crystal  space group  system  functional  remark  result  lab value
Hf2ZrS3Se3  P3m1  -  HSE06  -  computed largest gap near EF 1.325 eV; computed energy separation between the highest filled and lowest empty states 1.325 eV  -
FeTeS(010) slab  Pmn21  9.6 Å thick layer  PBEsol  doubtful  mean NN distance 2.268 Å; separation of the film's two opposite outermost atomic planes 9.570 Å; shortest interatomic contact 2.161 Å  -
AlB2-type VB2(11-20) slab  P6/mmm  7.5 Å thick layer  MACE-MPA-0 (machine-learned potential)  -  E_surf 3.38 J m-2  -
β-Sn  I41/amd  Al substituting for Sn, 12.5% Al  r2SCAN  -  density of states within about 0.4 eV of the Fermi energy 0.443 states/eV per atom  -
Ga4AsPSb2  Pm  neutral native P interstitial (P_i), 32-atom simulation cell  PBE  -  computed energy separation between the highest filled and lowest empty states 0.000 eV  -
SbPO4  P21/m  -  r2SCAN+D3(BJ)  -  computed largest gap near EF 4.390 eV; computed energy separation between the highest filled and lowest empty states 4.390 eV  -
HfZr2N3  P-3m1  C substitutional on N (C_N) (site 4 of 4), substituted fraction x = 1/18  PBE  -  density of states within about 0.4 eV of the Fermi energy 0.265 states/eV per atom  -
BiSbSeTe2  -  Zn substitutional on Sb (Zn_Sb) in a sheet, dopant: Zn, 25%  PBE  doubtful: the moment doesn't fit the electron count, so bands are partly filled on this k-mesh  total spin magnetic moment of the cell 0.775 μ_B; max. atomic spin moment ms 0.063 μ_B  -
NaCl-type HfC(001) slab  -  7.0 Å thick layer  PET-MAD-S 1.6 (machine-learned potential)  -  E_surf 1.87 J m-2  HfC (phase not stated): mean surface energy = 1.825 J/m² (1773 K, multiphase equilibrium)
orthorhombic BaSi2  Pnma  N substituting for Si (site 3 of 3), 1 in 16  PBE  -  energy of substitution 0.79 eV  -
Cu  -  slab cut parallel to the (111) plane, roughly 8 angstroms thick  PBEsol  -  E_vac − EF 4.91 eV  -
HfTaC2  R-3m  -  r2SCAN  -  cell length a 3.208 Å; c-axis length 15.78 Å  -